Simulation summary

HSE06 gives ordered Y3BiSe2.5S3.5 (No. 6) a calculated E_gap of 2.24 eV.
HSE06 predicts that Bi2Ge2Po2Te3 (No. 156) has a calculated E_gap of 0.53 eV.
r2SCAN+U predicts that K3Mg2Ti2F13 (I4/mmm) has a calculated E_gap of 2.28 eV.
DD-r2SCANH with spin-orbit coupling gives Ba2TaO3N (Cmme) a calculated E_gap of 2.49 eV.
r2SCANh predicts that Ca3AsN (No. 221) has a calculated E_gap of 1.59 eV.
HSE06 gives double perovskite Ba2CdWO6 (No. 225) a calculated E_gap of 4.63 eV.
r2SCAN gives LiBe2BO4 (No. 31) a calculated E_gap of 8.56 eV.
HSE06 predicts that Y2VO4(AsO4) (No. 119) has a calculated E_gap of 5.06 eV.
r2SCAN gives MgInAlF6 (No. 216) a calculated E_gap of 4.12 eV.
r2SCAN predicts that HfIrSn (No. 216) has a calculated E_gap of 0.00 eV.
HSE06 gives CsCu3Se2 (No. 15) a calculated E_gap of 3.17 eV.
HSE06 gives LiLa2AsO6 (No. 12) a calculated E_gap of 5.37 eV.
r2SCAN predicts that MnAsTe (P213) has a calculated E_gap of 0.00 eV.
HSE06 gives RhPSe (No. 29) a calculated E_gap of 1.75 eV.
r2SCANh predicts that SrMgSe2 (No. 166) has a calculated E_gap of 3.35 eV.
DD-r2SCANH with spin-orbit coupling gives CsNaAg2Te2 (P-6m2) a calculated E_gap of 1.19 eV.
r2SCANh predicts that SrBi2Al2O7 (No. 139) has a calculated E_gap of 3.65 eV.
vdW-DF-cx gives Bi2ScO4Br (No. 123) a calculated E_gap of 1.49 eV.
r2SCAN predicts that Lu6AgC2Bi (No. 225) has a calculated E_gap of 0.00 eV.
HSE06 predicts that ordered Hf0.5Zr0.5I3 (No. 157) has a calculated E_gap of 1.10 eV.
HSE06 predicts that Cs2PtI4 (No. 123) has a calculated E_gap of 2.42 eV.
r2SCAN+rVV10 gives NaFe4S4 (No. 8) a calculated E_gap of 0.00 eV.
r2SCAN predicts that NaFeGe (No. 129) has a calculated E_gap of 0.00 eV.
r2SCAN gives manganic oxide (Mn2O3) (No. 14) a calculated E_gap of 0.76 eV. In experiments on Mn2O3 (ζ, perovskite, P-1), the band gap is 0.45 eV (direct).
HSE06 predicts that Be2GaPTe2 (No. 156) has a calculated E_gap of 2.02 eV.
r2SCAN gives Nb2FeSi2 (C2/m) a calculated E_gap of 0.00 eV.
an optimally tuned hybrid with spin-orbit coupling predicts that Rb3SbS3 (No. 198) has a calculated E_gap of 4.57 eV.
GW (G0W0 from r2SCAN) gives BeMoN2 (No. 160) (start: r²SCAN) a calculated E_gap of 1.49 eV.
r2SCAN+D4 gives SbCH2Cl3 (P21/m) a calculated E_gap of 2.95 eV.
HSE06 gives NaMgAlF6 (No. 163) a calculated E_gap of 9.85 eV.
HSE06 gives ThOs2Sn (No. 225) a calculated E_gap of 0.39 eV.
r2SCAN0 predicts that BeSiO3 (C2221) has a calculated E_gap of 9.26 eV.